Computed values

We ran r2SCAN shifted to the HSE06 gap on NbGdNaKO5 (No. 129) and found that its direct absorption onset at α = 1 μm⁻¹ is 5.75 eV, its calculated absorption threshold measured from the band-gap energy is 1.02 eV, its direct absorption onset at α = 10 μm⁻¹ is 5.90 eV, its linear absorption coefficient (direct transitions, 589 nm) is 0.00 per μm and its ideal solar conversion efficiency of a 0.5 micron thick PV cell without phonon-assisted absorption is 0.0 %. When K4CeAc3S8 (R-3m) is calculated with r2SCAN+rVV10 shifted to the HSE06 gap, the direct absorption onset at α = 1 μm⁻¹ is 5.35 eV, the calculated absorption threshold measured from the band-gap energy is 2.05 eV, the direct absorption onset at α = 10 μm⁻¹ is 5.49 eV, the linear absorption coefficient (direct transitions, 589 nm) is 0.00 per μm and the ideal solar conversion efficiency of a 0.5 micron thick PV cell without phonon-assisted absorption is 0.4 %. When CrYF7 (No. 14) is calculated with r2SCAN+U shifted to the HSE06 gap, the direct absorption onset at α = 1 μm⁻¹ is 3.10 eV, the calculated absorption threshold measured from the band-gap energy is 0.03 eV, the direct absorption onset at α = 10 μm⁻¹ is 4.47 eV, the linear absorption coefficient (direct transitions, 589 nm) is 0.00 per μm and the ideal solar conversion efficiency of a 0.5 micron thick PV cell without phonon-assisted absorption is 2.2 %. When VSnCaF6 (No. 163) is calculated with r2SCAN+U shifted to the HSE06 gap, the direct absorption onset at α = 1 μm⁻¹ is 3.27 eV, the calculated absorption threshold measured from the band-gap energy is 0.40 eV, the direct absorption onset at α = 10 μm⁻¹ is 5.85 eV, the linear absorption coefficient (direct transitions, 589 nm) is 0.00 per μm and the ideal solar conversion efficiency of a 0.5 micron thick PV cell without phonon-assisted absorption is 2.7 %. When InSrNaF6 (No. 163) is calculated with r2SCAN shifted to the HSE06 gap, the direct absorption onset at α = 1 μm⁻¹ is 7.92 eV, the calculated absorption threshold measured from the band-gap energy is 0.14 eV, the direct absorption onset at α = 10 μm⁻¹ is 8.36 eV, the linear absorption coefficient (direct transitions, 589 nm) is 0.00 per μm and the ideal solar conversion efficiency of a 0.5 micron thick PV cell without phonon-assisted absorption is 0.0 %. When Ge2OBr2 (C2/m) is calculated with r2SCAN+rVV10 shifted to the HSE06 gap, the direct absorption onset at α = 1 μm⁻¹ is 3.48 eV, the calculated absorption threshold measured from the band-gap energy is 0.09 eV, the direct absorption onset at α = 10 μm⁻¹ is 3.57 eV, the linear absorption coefficient (direct transitions, 589 nm) is 0.00 per μm and the ideal solar conversion efficiency of a 0.5 micron thick PV cell without phonon-assisted absorption is 1.4 %. We ran r2SCAN shifted to the HSE06 gap on PaSmGe2O8 (No. 119) (remark: 4f levels left out) and found that its direct absorption onset at α = 1 μm⁻¹ is 4.93 eV, its calculated absorption threshold measured from the band-gap energy is 0.05 eV, its direct absorption onset at α = 10 μm⁻¹ is 4.99 eV, its linear absorption coefficient (direct transitions, 589 nm) is 0.00 per μm and its ideal solar conversion efficiency of a 0.5 micron thick PV cell without phonon-assisted absorption is 0.0 %. We ran r2SCAN+rVV10 shifted to the HSE06 gap on SnBiCsI6 (No. 149) and found that its direct absorption onset at α = 1 μm⁻¹ is 2.88 eV, its calculated absorption threshold measured from the band-gap energy is 0.13 eV, its direct absorption onset at α = 10 μm⁻¹ is 3.68 eV, its linear absorption coefficient (direct transitions, 589 nm) is 0.00 per μm and its ideal solar conversion efficiency of a 0.5 micron thick PV cell without phonon-assisted absorption is 6.0 %. We ran r2SCAN+rVV10 shifted to the HSE06 gap on C16H12Ca3N2O16 (No. 2) and found that its direct absorption onset at α = 1 μm⁻¹ is 4.41 eV, its calculated absorption threshold measured from the band-gap energy is 0.13 eV, its direct absorption onset at α = 10 μm⁻¹ is 4.96 eV, its linear absorption coefficient (direct transitions, 589 nm) is 0.00 per μm and its ideal solar conversion efficiency of a 0.5 micron thick PV cell without phonon-assisted absorption is 0.0 %. When Li3SnSiO7B (No. 11) is calculated with r2SCAN shifted to the HSE06 gap, the direct absorption onset at α = 1 μm⁻¹ is 6.14 eV, the calculated absorption threshold measured from the band-gap energy is 0.53 eV, the direct absorption onset at α = 10 μm⁻¹ is 7.06 eV, the linear absorption coefficient (direct transitions, 589 nm) is 0.00 per μm and the ideal solar conversion efficiency of a 0.5 micron thick PV cell without phonon-assisted absorption is 0.0 %. When Ba3P3O10Br (No. 19) is calculated with r2SCAN shifted to the HSE06 gap, the direct absorption onset at α = 1 μm⁻¹ is 6.92 eV, the calculated absorption threshold measured from the band-gap energy is 0.18 eV, the direct absorption onset at α = 10 μm⁻¹ is 7.55 eV, the linear absorption coefficient (direct transitions, 589 nm) is 0.00 per μm and the ideal solar conversion efficiency of a 0.5 micron thick PV cell without phonon-assisted absorption is 0.0 %. When W2GaKO8 (No. 164) is calculated with r2SCAN shifted to the HSE06 gap, the direct absorption onset at α = 1 μm⁻¹ is 6.49 eV, the calculated absorption threshold measured from the band-gap energy is 0.19 eV, the direct absorption onset at α = 10 μm⁻¹ is 6.57 eV, the linear absorption coefficient (direct transitions, 589 nm) is 0.00 per μm and the ideal solar conversion efficiency of a 0.5 micron thick PV cell without phonon-assisted absorption is 0.0 %. We ran r2SCAN shifted to the HSE06 gap on NbIrSr2O6 (No. 12) and found that its direct absorption onset at α = 1 μm⁻¹ is 3.12 eV, its calculated absorption threshold measured from the band-gap energy is 0.39 eV, its direct absorption onset at α = 10 μm⁻¹ is 3.61 eV, its linear absorption coefficient (direct transitions, 589 nm) is 0.00 per μm and its ideal solar conversion efficiency of a 0.5 micron thick PV cell without phonon-assisted absorption is 3.6 %. When Cu2La2O5 (No. 55) is calculated with r2SCAN shifted to the HSE06 gap, the direct absorption onset at α = 1 μm⁻¹ is 3.27 eV, the calculated absorption threshold measured from the band-gap energy is 0.19 eV, the direct absorption onset at α = 10 μm⁻¹ is 3.37 eV, the linear absorption coefficient (direct transitions, 589 nm) is 0.00 per μm and the ideal solar conversion efficiency of a 0.5 micron thick PV cell without phonon-assisted absorption is 2.3 %. When Er2CuB4O10 (P21/c) is calculated with r2SCAN shifted to the HSE06 gap (remark: 4f levels left out), the direct absorption onset at α = 1 μm⁻¹ is 3.96 eV, the calculated absorption threshold measured from the band-gap energy is 0.12 eV, the direct absorption onset at α = 10 μm⁻¹ is 5.03 eV, the linear absorption coefficient (direct transitions, 589 nm) is 0.00 per μm and the ideal solar conversion efficiency of a 0.5 micron thick PV cell without phonon-assisted absorption is 0.0 %. When PdRbCsCl4 (No. 47) is calculated with r2SCAN+rVV10 shifted to the HSE06 gap, the direct absorption onset at α = 1 μm⁻¹ is 4.50 eV, the calculated absorption threshold measured from the band-gap energy is 1.22 eV, the direct absorption onset at α = 10 μm⁻¹ is 4.81 eV, the linear absorption coefficient (direct transitions, 589 nm) is 0.00 per μm and the ideal solar conversion efficiency of a 0.5 micron thick PV cell without phonon-assisted absorption is 0.1 %. When HfCs2Cl2F4 (No. 12) is calculated with r2SCAN+rVV10 shifted to the HSE06 gap, the direct absorption onset at α = 1 μm⁻¹ is 7.37 eV, the calculated absorption threshold measured from the band-gap energy is 0.05 eV, the direct absorption onset at α = 10 μm⁻¹ is 7.49 eV, the linear absorption coefficient (direct transitions, 589 nm) is 0.00 per μm and the ideal solar conversion efficiency of a 0.5 micron thick PV cell without phonon-assisted absorption is 0.0 %. When CaAl2(CO3)2(OH)4·4H2O (P-1) is calculated with r2SCAN+rVV10 shifted to the HSE06 gap, the direct absorption onset at α = 1 μm⁻¹ is 7.92 eV, the calculated absorption threshold measured from the band-gap energy is 0.66 eV, the direct absorption onset at α = 10 μm⁻¹ is 8.57 eV, the linear absorption coefficient (direct transitions, 589 nm) is 0.00 per μm and the ideal solar conversion efficiency of a 0.5 micron thick PV cell without phonon-assisted absorption is 0.0 %. When Nb2TiZnO8 (No. 3) is calculated with r2SCAN shifted to the HSE06 gap, the direct absorption onset at α = 1 μm⁻¹ is 4.23 eV, the calculated absorption threshold measured from the band-gap energy is 0.10 eV, the direct absorption onset at α = 10 μm⁻¹ is 4.59 eV, the linear absorption coefficient (direct transitions, 589 nm) is 0.00 per μm and the ideal solar conversion efficiency of a 0.5 micron thick PV cell without phonon-assisted absorption is 0.0 %. When SnMnF6 (No. 148) is calculated with r2SCAN+U shifted to the HSE06 gap, the direct absorption onset at α = 1 μm⁻¹ is 4.67 eV, the calculated absorption threshold measured from the band-gap energy is 0.60 eV, the direct absorption onset at α = 10 μm⁻¹ is 5.56 eV, the linear absorption coefficient (direct transitions, 589 nm) is 0.00 per μm and the ideal solar conversion efficiency of a 0.5 micron thick PV cell without phonon-assisted absorption is 0.0 %. We ran r2SCAN shifted to the HSE06 gap on SrBi6O20P4 (No. 2) and found that its direct absorption onset at α = 1 μm⁻¹ is 5.02 eV, its calculated absorption threshold measured from the band-gap energy is 0.09 eV, its direct absorption onset at α = 10 μm⁻¹ is 5.23 eV, its linear absorption coefficient (direct transitions, 589 nm) is 0.00 per μm and its ideal solar conversion efficiency of a 0.5 micron thick PV cell without phonon-assisted absorption is 0.0 %. We ran r2SCAN shifted to the HSE06 gap on KCuH2Se2O6Cl (No. 13) and found that its direct absorption onset at α = 1 μm⁻¹ is 3.72 eV, its calculated absorption threshold measured from the band-gap energy is 0.02 eV, its direct absorption onset at α = 10 μm⁻¹ is 5.58 eV, its linear absorption coefficient (direct transitions, 589 nm) is 0.00 per μm and its ideal solar conversion efficiency of a 0.5 micron thick PV cell without phonon-assisted absorption is 0.4 %. When lanthanum aluminium oxide (LaAlO3) (No. 74) is calculated with r2SCAN shifted to the HSE06 gap, the direct absorption onset at α = 1 μm⁻¹ is 5.82 eV, the calculated absorption threshold measured from the band-gap energy is 0.69 eV, the direct absorption onset at α = 10 μm⁻¹ is 6.12 eV, the linear absorption coefficient (direct transitions, 589 nm) is 0.00 per μm and the ideal solar conversion efficiency of a 0.5 micron thick PV cell without phonon-assisted absorption is 0.0 %. When MgBa2O2Cl2 (No. 139) is calculated with r2SCAN shifted to the HSE06 gap, the direct absorption onset at α = 1 μm⁻¹ is 6.01 eV, the calculated absorption threshold measured from the band-gap energy is 1.23 eV, the direct absorption onset at α = 10 μm⁻¹ is 6.50 eV, the linear absorption coefficient (direct transitions, 589 nm) is 0.00 per μm and the ideal solar conversion efficiency of a 0.5 micron thick PV cell without phonon-assisted absorption is 0.0 %.